Computed values

Task: estimate the ωB97M-V//ωB97X-D3(BJ) result for the gas-phase dissociative electron attachment e⁻ + SnH3(OMe) → SnH3⁻ + OCH3 (remark: not checked against measurements).
Answer: thermochemical threshold energy at 0 K 1.35 eV

Task: estimate the scalar-relativistic r2SCAN result for an isolated neutral B–Br atom pair (lowest electronic state found, the interaction energy over the bare nuclei's repulsion) (remark: not checked against measurements).
Answer: screening function (0.125 Å apart) 0.415, screening function (0.15 Å apart) 0.359, screening function (0.2 Å apart) 0.274, screening function (0.25 Å apart) 0.217, screening function (0.3 Å apart) 0.178 and screening function (0.35 Å apart) 0.147

Q: What does DFT (LDA) give for wurtzite AlN alloyed with B at 4.17% of the cation sites ((0001) film at 0% biaxial strain, one quasi-random Al46B2N48 cell, single domain) (remark: not checked against measurements)?
A: The elastic constant C11 is 404 GPa, the elastic constant C12 is 146 GPa, the elastic constant C13 is 115 GPa, the elastic constant C33 is 379 GPa and the elastic constant C44 is 118 GPa.

Q: What does LAK on r2SCAN geometries give for an O atom (bonded to 2 Ga and 1 Zn; 3.04 Å from the defect) at an O vacancy (charge +2; the missing O was bonded to 1 In, 1 Ga and 1 Zn; nearest metals Ga at 2.1 Å, Zn at 2.1 Å, In at 2.5 Å, Ga at 3.0 Å and Zn at 3.4 Å) in am-InGaZnO₄ (remark: such values missed their lab check; a learned potential made the glass)?
A: The quadrupole coupling C_Q of ¹⁷O is 4.64 MHz.

Task: estimate the r2SCAN+rVV10//rev-vdW-DF2 result for an adlayer of atomic Ti on Si/Ti-terminated C54-TiSi2(131) (axes a < b < c) (1.11 nm² cell) (remark: not checked against measurements; the program warned about an electronic state).
Answer: mean formation energy per adsorbate (16.3 per nm², against Ti(s)) 0.08 eV

Q: What does DD-r2SCAN give for a substitutional copper impurity at the gallium site (Cu_Ga) in gallium nitride (in its lowest form at each charge) (remark: not checked against measurements)?
A: The relaxation volume (charge -1, Fermi level at the valence band top) is 1.6 Å³, the relaxation volume (charge -1, Fermi level at the conduction band bottom) is -4.4 Å³, the slope of the formation energy with tensile biaxial strain in the (001) plane (charge -1, Fermi level at the valence band top) is -37 meV/% and the slope of the formation energy with tensile strain under uniaxial stress along [100] (charge -1, Fermi level at the valence band top) is -12 meV/%.

Task: estimate the HSE06 ΔSCF on r2SCAN+rVV10 geometries result for chlorinated α-Al2O3(0001), with 5.1 terminal Cl and 5.1 bridging OH per nm² (remark: its lab check passed, but had no case like this; its calibration, in a metal, may not carry over).
Answer: core-level Al 2p3/2 binding energy (interior line, about 6 Å deep, from the vacuum level, calibrated to one measured line) 81.29 eV

Task: estimate the ωB97M-V//ωB97X-D3(BJ) result for the fragmentation of gas-phase GaH(AsH₃)⁺ to AsH₃⁺ and neutral GaH (remark: not checked against measurements).
Answer: dissociation energy at 0 K 2.41 eV

Q: What does RPBE//rev-vdW-DF2 give for *BH₂ → *BH + *H over Ir(211) (remark: not checked against measurements)?
A: The reaction energy (each species adsorbed separately) is -0.82 eV.

Q: What does r2SCAN+rVV10 on rescaled r2SCAN geometries give for H trapped at a vacancy of P in MoP (P-6m2) (H next to 3 Mo and 1 P, including the vacancy's formation, H taken from H2 gas, removed P referred to the pure element) (remark: not checked against measurements)?
A: The solution energy (without zero-point energy) is 2.96 eV and the solution energy (with zero-point energy from r2SCAN) is 2.95 eV.

Task: estimate the harmonic transition-state theory on optB88-vdW//rev-vdW-DF2 result for the reaction Rh(acac)3* → Rh(CH3C(O)CHC(CH2)O)(acac)2* + H* on Rh(111) precovered with 3.8 CO per nm² (1.57 nm² cell, acac: acetylacetonate) (remark: the same calculation in rev-vdW-DF2 missed its lab check on clean surfaces' barriers; the barrier may be too high, as the path starts above the reactants' lowest state; may be too fast, as any rise to the separated fragments isn't counted).
Answer: log10 of the forward rate constant in s⁻¹ (200 °C) 9.4, log10 of the forward rate constant in s⁻¹ (300 °C) 10.1 and log10 of the forward rate constant in s⁻¹ (400 °C) 10.7

Task: estimate the r2SCAN+rVV10 result for the reaction BH3(g) + H* → BH2* + H2(g) (exchange with a surface group; the two bonds swap partners) at a surface Si atom that is rebonded to a step on H-covered Si(001)-2×1 with rebonded SB steps (4.73 nm² cell) (remark: not checked against measurements; other bonds change too).
Answer: reaction energy (from the separated reactants to the separated products) -0.75 eV, reaction energy (from the separated reactants to the adsorbed products, before desorption) -0.79 eV and desorption energy of the gaseous product 0.04 eV